First-principles data

| Compound | System | Functional | Remark | Molecular adsorption energy, E(surface + molecule) − E(surface) − E(molecule) [eV] |
|---|---|---|---|---|
| methylated amorphous SiO2 (a model of SiOCH), with 2.8 Si-CH3 and 1.4 OH per nm² | octylphosphonic acid adsorbed, 2.90 nm² cell | optB88-vdW//r²SCAN+rVV10 | not checked against measurements; one patch of a glass that a learned potential made; the slab may have a lower form | -1.74 |
| bare W(110) slab | dicarbonyl(methylcyclopentadienyl)(nitrosyl)molybdenum adsorbed on a full inhibitor layer of aniline (bound by aniline → C6H6N* + ½ H2; 2.0 per nm²), slab cell with a surface area of 1.48 nm² | optB88-vdW//r²SCAN+rVV10 | not checked against measurements | -3.29 |
| bare Ru(0001) slab | HfCl4 adsorbed on a full inhibitor layer of (dimethylamino)trimethylsilane (bound by SiMe3(NMe2) → SiC5H14N* + ½ H2; 1.9 per nm²), slab cell with a surface area of 1.57 nm² | rev-vdW-DF2//r²SCAN+rVV10 | not checked against measurements; it binds more strongly between the inhibitors | -0.35 |
| amorphous Si3N4 with 4.3 NH2 and 4.3 NH per nm² | tetrakis(tert-butoxo)hafnium adsorbed, 2.33 nm² cell | optB88-vdW//r²SCAN+rVV10 | not checked against measurements; one patch of a glass that a learned potential made; the slab has a lower form | -1.64 |